Computed values

formula  symmetry  method  phonon thermal conductivity along a at room temperature from the BTE with HSE06 force constants [W/m·K]  HSE06 phonon thermal conductivity in the b direction at room temperature from Boltzmann transport theory [W/m·K]  κL along c at room temperature (HSE06, phonon BTE) [W/m·K]  phonon mean free path at which the normalized cumulative κL reaches 0.5 (BTE with HSE06, T = 300 K) [nm]  directionally averaged lattice thermal conductivity κL of the isotopically pure crystal at room temperature from the HSE06 phonon BTE [W/m·K]  HSE06-BTE ratio of four-phonon to total scattering for heat-conducting modes at room temperature [%]
Mg3Cs2Te4  Ibam  HSE  0.63  0.55  0.33  5.7  0.51  19.2